BEEF-vdW predicts that Al3NiAg2Mo2 (space group P4mm) has a total magnetic moment per atom of 0.2 μB per atom.
HSE06 predicts that cubic double perovskite NbGdBa2O6 has a total magnetic moment per atom of 0.7 μB per atom.